Simulation summary

formula	symmetry	theory	average distance from Ti to its 16 nearest neighbors [Å]
TiZrHfCo<sub>6</sub>Si<sub>6</sub>	Fmm2, #42	r2SCAN	2.926